- copper(II) oxide (I41/a), cell parameters taken from AgO: HSE06 calculated direct gap E_g,dir 0.709 eV